{"compound": "tetragonal Rh5MgAl4", "space_group": "P4/mmm, No. 123", "method": "HSE06", "remark": "doubtful: it includes the strain energy of another functional's geometry", "formation enthalpy [eV/atom]": -1.27}
{"compound": "monoclinic CoTi2Te4", "space_group": "C2/m, No. 12", "method": "MACE-MPA-0 (machine-learned potential)", "formation enthalpy [eV/atom]": -0.56}